Simulation summary

a (010)-oriented ordered Cd0.5Zn0.5O surface (Cm, No. 8) (d_slab = 5.1 Å) was studied in r²SCAN, where its IP equals 5.91 eV.
Within LDA, a (100)-oriented intermetallic PdPt surface (P4/nmm, No. 129) (d_slab = 5.5 Å) is found to have a surface energy σ of 2.38 J/m2.
Within PBEsol, the (0001) surface of gray antimony (Sb) (d_slab = 3.7 Å) is found to have an average nearest-neighbor distance of 2.938 Å, a film thickness t from the outermost nuclear positions of 1.546 Å and a smallest interatomic separation of 2.938 Å.
When undoped MgTiO3 (geikielite, R-3) is measured, the band gap is 3.7 eV. P_O in geikielite (magnesium titanate) (R-3, No. 148) (16.7% P doping) was studied in WC, where its calculated largest energy gap near the Fermi level equals 0.817 eV and its calculated energy gap between occupied and unoccupied states equals 0.231 eV.
ordered Hf1.5Ti1.5MoN2 (C2, No. 5) was studied in rSCAN, where its N(E) within ~0.4 eV of EF equals 0.548 states/eV per atom.
Within PBE, Sn_Ti in a sheet of titanium trichloride (TiCl3) (12.5% Sn doping) is found to have a thickness d from the bottommost to the topmost atom of 2.875 Å, an average nearest-neighbor distance at the 6-coordinate dopant site of 2.752 Å and a relative change in area per atom of 5.522 %.
Within PBE, the (110) surface of niobium monoxide (NbO) (Pm-3m, No. 221) (d_slab = 13.8 Å) is found to have a N(E) within ~0.2 eV of EF of 0.557 states/eV per atom.
ordered In0.5Ga0.5S (P6_3mc, No. 186) was studied in r2SCAN+D3(BJ), where its unit cell dimension a equals 3.712 Å and its unit-cell parameter c equals 15.97 Å.